Calculated properties

| crystal | system | method | remark | result |
|---|---|---|---|---|
| Al₂O₃(11̄02) (α phase, hydroxylated, terminal OH: 4.1 nm⁻², bridging OH: 4.1 nm⁻²) | surface O atom (bonded to 2 H and Al; accepting an H bond from O, donating an H bond to O; 0.1 Å above the adsorbate-free surface's top heavy atom) beside reacted HCl (split into Cl (on Al) and H (on O)), coverage 0.82 per nm² | r²SCAN+rVV10 | other products may be lower | min. O-H bond distance 0.97 Å; longest O-H bond distance 1.03 Å; length of the O–Al bond 1.92 Å; length of the hydrogen bond accepted from oxygen, measured between H and the acceptor 2.29 Å; d(H···O) of the donated H-bond 1.52 Å |
| hydroxylated (0001) surface of hexagonal La₂O₃ with 10.0 OH groups per nm² | surface O atom (bonded to 2 H and 2 La; donating 2 H bonds to O; 0.3 Å above the adsorbate-free surface's top heavy atom) beside reacted HBr (split into Br (on La) and H (on O)), coverage 0.83 per nm² | r²SCAN+rVV10 | one of several forms of this termination; the surface is metastable, as it has a lower form; other products may be lower | min. O-H bond distance 0.97 Å; longest O-H bond distance 1.02 Å; min. O-La bond distance 2.60 Å; longest O-La bond distance 3.05 Å; shortest donated H···O hydrogen-bond length 1.55 Å |